When orthorhombic Ag$_{2}$MgS$_{4}$Si (Pmn2$_{1}$) is calculated with DFT (PBEsol), the electron effective mass m* is 0.22 m_0.
When orthorhombic C$_{2}$H$_{6}$Cl$_{5}$TaTe (Cmc2$_{1}$) (under 2 GPa pressure) is calculated with DFT (LDA) (remark: doubtful), the electron effective mass m* is 2.52 m_0.